Simulation summary

According to optB86b-vdW on r²SCAN geometries, Ti diffusion by exchange with a vacancy in molybdenum monophosphide (No. 187) (substituting for Mo, as a complex with a vacant Mo site) (remark: not checked against measurements; a structure wasn't relaxed in its final electronic state) has a vacancy–solute binding energy, positive for attraction of 0.01 eV.
According to optB86b-vdW on r²SCAN geometries, Ga migration by the vacancy mechanism in TiN (Fm-3m) (on N's site, paired with a vacancy of N) (remark: not checked against measurements) has a vacancy–solute binding energy, positive for attraction of 0.06 eV.
According to PBEsol on r²SCAN geometries, Y diffusion by exchange with a vacancy in gold dialuminide (No. 225) (substituting for Al, as a complex with a vacant Al site) (remark: not checked against measurements; may not be converged with the cell's size) has a vacancy–solute binding energy, positive for attraction of 0.68 eV.
According to optB86b-vdW on r²SCAN geometries, In diffusion by exchange with a vacancy in nickel monoaluminide (No. 221) (begun from In on an Ni site and an Ni vacancy, lowest pair configuration with In relocated to an Al site) (remark: not checked against measurements; the host rearranges differently round the pair and the lone vacancy) has a vacancy–solute binding energy, positive for attraction of 0.35 eV.
At the optB86b-vdW on r²SCAN geometries level, Ni diffusion by exchange with a vacancy in titanium monosilicide (No. 62) (substituting for Ti, with an Ti vacancy partner, cell setting b < c < a) (remark: not checked against measurements) shows a vacancy–solute binding energy, positive for attraction of 0.35 eV.
At the PBEsol on r²SCAN geometries level, Mg diffusion by exchange with a vacancy in molybdenum hemicarbide (No. 60) (substituting for Mo, with an Mo vacancy partner, cell setting a < c < b) (remark: not checked against measurements) shows a vacancy–solute binding energy, positive for attraction of 0.25 eV.
At the PBEsol on r²SCAN geometries level, Ru migration by the vacancy mechanism in HfC (Fm-3m) (on C's site, paired with a vacancy of C) (remark: not checked against measurements) shows a vacancy–solute binding energy, positive for attraction of 0.57 eV.
At the PBEsol on r²SCAN geometries level, Ag diffusion by exchange with a vacancy in nickel disilicide (No. 225) (substituting for Si, as a complex with a vacant Si site) (remark: not checked against measurements) shows a vacancy–solute binding energy, positive for attraction of -0.25 eV.
At the optB86b-vdW on r²SCAN geometries level, Os diffusion by exchange with a vacancy in zirconium(III) nitride (No. 225) (substituting for Zr, as a complex with a vacant Zr site) (remark: not checked against measurements; a structure wasn't relaxed in its final electronic state) shows a vacancy–solute binding energy, positive for attraction of 0.38 eV.
According to RPBE on r²SCAN geometries, Na migration by the vacancy mechanism in Mo3Si (Pm-3n) (on Mo's site, paired with a vacancy of Mo) (remark: not checked against measurements) has a vacancy–solute binding energy, positive for attraction of 1.10 eV.
At the DFT (r2SCAN) level, W diffusion by exchange with a vacancy in ruthenium monoaluminide (No. 221) (begun from W on an Ru site and an Ru vacancy, lowest pair configuration with W relocated to an Al site) (remark: not checked against measurements; the host rearranges differently round the pair and the lone vacancy) shows a vacancy–solute binding energy, positive for attraction of 0.89 eV.
At the PBEsol on r²SCAN geometries level, Li diffusion by exchange with a vacancy in trinickel silicide (No. 221) (substituting for Ni, as a complex with a vacant Ni site) (remark: not checked against measurements) shows a vacancy–solute binding energy, positive for attraction of 0.04 eV.
At the RPBE on r²SCAN geometries level, Li diffusion by exchange with a vacancy in zirconium boride (No. 191) (substituting for Zr, as a complex with a vacant Zr site) (remark: not checked against measurements; may not be converged with the cell's size; a lower, disordered structure isn't counted) shows a vacancy–solute binding energy, positive for attraction of -0.45 eV.
According to optB86b-vdW on r²SCAN geometries, vanadium diffusion by exchange with a vacancy in tungsten silicide (No. 139) (substituting for W, as a complex with a vacant W site) (remark: not checked against measurements; may not be converged with the cell's size) has a vacancy–solute binding energy, positive for attraction of -0.03 eV.
At the RPBE on r²SCAN geometries level, Cd diffusion by exchange with a vacancy in iridium monosilicide (No. 62) (Si-site species + V_Si pair, cell setting with b < a < c) (remark: not checked against measurements) shows a vacancy–solute binding energy, positive for attraction of 0.50 eV.
According to DFT (r2SCAN), Pt diffusion by exchange with a vacancy in tantalum diboride (No. 191) (substituting for Ta, as a complex with a vacant Ta site) (remark: not checked against measurements; the ideal crystal is unstable in this method) has a vacancy–solute binding energy, positive for attraction of 0.56 eV.
At the DFT (r2SCAN) level, Ti diffusion by exchange with a vacancy in rhodium aluminide (No. 221) (substituting for Al, as a complex with a vacant Al site) (remark: not checked against measurements) shows a vacancy–solute binding energy, positive for attraction of 0.09 eV.